Computed values

Calculations on H₂O* → OH* + H* on Mo(110) precovered with 12.5 CO/nm² (in-plane cell area 1.12 nm²) with harmonic transition-state theory on r2SCAN+rVV10//rev-vdW-DF2 (remark: the same calculation in rev-vdW-DF2 missed its lab check on clean surfaces' barriers) yield a log10 k_f(200 °C) in s⁻¹ of 7.3, a log10 k_f(300 °C) in s⁻¹ of 8.4, a log10 k_f(400 °C) in s⁻¹ of 9.2 and a log10 of the reverse reaction rate per site in s⁻¹ at unit coverages and 300 °C of -3.4.

With harmonic transition-state theory on optB88-vdW//rev-vdW-DF2, we obtain for the reaction O2* → 2 O* on Ir(100) (remark: the same calculation in rev-vdW-DF2 missed its lab check on barriers; it probably has a faster way to split) a log10 k_f(200 °C) in s⁻¹ of 12.6, a log10 k_f(300 °C) in s⁻¹ of 12.7, a log10 k_f(400 °C) in s⁻¹ of 12.8, a log10 of the reverse reaction rate per site in s⁻¹ at unit coverages and 300 °C of -7.2 and a log10 of the reaction probability per incident gas molecule at 300 °C of 0.0.

With harmonic transition-state theory on rev-vdW-DF2, we obtain for the reaction Rh(acac)3* + H* → Rh(acac)2* + Hacac* on Rh(211) precovered with 10.1 H per nm² (1.78 nm² cell, Hacac: acetylacetone (enol), acac: acetylacetonate) (remark: this method missed its lab check on clean surfaces' barriers; the barrier may be too low, as DFT didn't follow the whole path; a lower path may have been missed; only an estimate, as no saddle converged; may be too fast, as any rise to the separated fragments isn't counted) a lg(k_f/s⁻¹) at 200 °C, site-normalised, unit coverages of -7.3, a lg(k_f/s⁻¹) at 300 °C, site-normalised, unit coverages of -3.7 and a lg(k_f/s⁻¹) at 400 °C, site-normalised, unit coverages of -1.2.

Calculations on the reaction Ru(Me-amd)2(CO)2* → Ru(CH3NC(CH3)NCH2)(Me-amd)(CO)2* + H* on Ru(10-15) precovered with 5.9 CO per nm² (1.69 nm² cell, Me-amd: N,N'-dimethylacetamidinate) with harmonic transition-state theory on RPBE//rev-vdW-DF2 (remark: may be too fast, as any rise to the separated fragments isn't counted; the reactant is unbound in this method, so this means little) yield a log10 k_f(200 °C) in s⁻¹ of 6.7, a log10 k_f(300 °C) in s⁻¹ of 7.9 and a log10 k_f(400 °C) in s⁻¹ of 8.8.